Compound	Space group	System	Method	V/N [Å³ per atom]
ordered GaTe0.5Se0.5	R3m	-2.4% biaxial strain in the (0001) plane	PET-OMAD-S+D3(BJ) (machine-learned potential)	25
Ga2AlAs3	Imm2	+2% biaxial strain in the (001) plane	PBEsol+D3(BJ)	23
zirconium disulfide	P-3m1	-	vdW-DF-C09	22
ordered Ga0.5Al0.5P	P-4m2	+1.5% biaxial strain in the (001) plane	MACE-MPA-0 (machine-learned potential)	21